Calculated properties

With r²SCAN+U, we obtain for CrPdF₆ in I4/m a largest atomic moment of 2.38 μB, a magnetisation of 0.42 T and a lead of parallel spins over the best other order of 3 meV per magnetic atom. Calculations on Ca3Be2Si2B12 in I4/mmm with r2SCAN meta-GGA yield a net magnetic moment of 0.00 μB per atom. With diffusion Monte Carlo on cohesion (with LDA's fixed nodes), we obtain for Sc₂BPS₆ in R3 a cohesive energy by diffusion Monte Carlo of 4.69 eV per atom. With r2SCAN meta-GGA, we obtain for HfMnPt2 in I4/mmm a net magnetic moment of 0.00 μB per atom.